Calculated properties

1. NbZrNa$_3$Si$_3$O$_{12}$ (Cc, No. 9): r2SCAN+rVV10 magnetization M 0.0 μB/atom
2. Ta$_7$Zn$_8$SbO$_{28}$ (Cm, No. 8): r2SCANh magnetization M 0.0 μB/atom
3. OsCa$_{16}$Si$_7$O$_{32}$ (Cm, No. 8): r2SCAN meta-GGA magnetization M 0.1 μB/atom
4. Sr-Ca-Ag compound SrCaAg (C2/m, No. 12): r2SCAN meta-GGA magnetization M 0.0 μB/atom
5. Fe-Ni compound Fe$_3$Ni$_{13}$ (Im$\bar{3}$m, No. 229): r2SCAN meta-GGA magnetization M 1.2 μB/atom
6. MgScAlO$_4$ (magnesium scandium aluminum oxide) (P2$_1$/m, No. 11): r2SCAN meta-GGA magnetization M 0.0 μB/atom
7. Zr$_3$NbC$_4$ (zirconium niobium carbide) (R$\bar{3}$m, No. 166): r2SCAN+rVV10 magnetization M 0.0 μB/atom
8. Cu5Si (P-62m): DFT (PBEsol) magnetization M 0.0 μB/atom
9. Ag-In-Bi compound Ag$_3$InBi$_2$ (Cmcm, No. 63): r2SCAN+rVV10 magnetization M 0.0 μB/atom
10. Co2Sn3S3 (R-3): r2SCAN meta-GGA magnetization M 0.0 μB/atom
11. NiSi3 (P21/m): r2SCAN meta-GGA magnetization M 0.0 μB/atom
12. 3R-niobium disulfide: r2SCAN+rVV10 magnetization M 0.0 μB/atom
13. IrSbS (Pca2$_1$, No. 29): r2SCAN meta-GGA magnetization M 0.0 μB/atom
14. Bi$_2$In$_3$S$_7$ (bismuth indium sulfide) (Cmc2$_1$, No. 36): r2SCAN+rVV10 magnetization M 0.0 μB/atom
15. Co$_2$NbSe$_2$ (cobalt niobium selenide) (Pnma, No. 62): r2SCAN+rVV10 magnetization M 0.0 μB/atom
16. BiOS (I4/mmm, No. 139): vdW-DF3-opt2 magnetization M 0.0 μB/atom
17. La$_6$MgSi$_2$ (lanthanum magnesium silicide) (P$\bar{6}$2m, No. 189): r2SCAN meta-GGA magnetization M 0.0 μB/atom
18. Mn2RuSn3 (Cmmm): r2SCAN meta-GGA magnetization M 0.0 μB/atom
19. ordered ThSb$_{0.5}$P$_{0.5}$ (R$\bar{3}$m, No. 166): DFT (PBEsol) magnetization M 0.0 μB/atom
20. NiAs-type cobalt arsenide: r2SCAN meta-GGA magnetization M 0.0 μB/atom
21. ZnMn$_2$WO$_6$ (zinc manganese tungsten oxide) (R3, No. 146): r2SCAN meta-GGA magnetization M 0.0 μB/atom
22. Th$_4$Ge$_3$Sb (Cmmm, No. 65): r2SCAN meta-GGA magnetization M 0.0 μB/atom
23. Pd$_3$InSb$_2$ (palladium indium antimonide) (Cmcm, No. 63): r2SCAN meta-GGA magnetization M 0.0 μB/atom
24. orthorhombic perovskite praseodymium gallate: r2SCAN meta-GGA (remark: 4f moments left out) magnetization M 0.0 μB/atom